Crystal, System, Theory, Remark, Result
perfect crystal of bcc Mo, "0 K tensile loading normal to (114), laterally clamped and unsheared, slip excluded by the minimal cell, tension-positive convention", PBEsol, -, stress along the loading direction at 18% strain 41.2 GPa; stress along the loading direction at 21% strain 42.0 GPa; stress along the loading direction at 24% strain 42.3 GPa; stress along the loading direction at 27% strain 42.4 GPa; stress along the loading direction at 30% strain 42.4 GPa; stress along the loading direction at 30.75% strain 42.4 GPa
Se segregated to a substitutional site at the Σ5 (310)[001] STGB in fcc Cu, "0.20 nm² of GB area per Se atom, stretched perpendicular to the GB plane at 0 K, in-plane lattice parameters fixed, bicrystal of 40 sites, 3.6 Å minimum width, GBs 12 Å apart, strain measured from the undoped bicrystal length, tension taken as positive", r2SCAN, -, stress along the loading direction at 0% strain -4.4 GPa; stress along the loading direction at 3% strain 1.2 GPa; stress along the loading direction at 6% strain 5.8 GPa; stress along the loading direction at 9% strain 9.2 GPa; stress along the loading direction at 12% strain 11.3 GPa; stress along the loading direction at 12.75% strain 11.4 GPa
Σ7 (321)[-111] symmetric tilt grain boundary in bcc W, "0 K tensile test normal to the GB at fixed cross section, bicrystal model with 60 sites, 5.5 Å smallest width and 13 Å GB spacing, plane waves up to 450 eV, elongation relative to the clean bicrystal, tension positive", r2SCAN, not fully relaxed, stress along the loading direction at 12% strain 18.4 GPa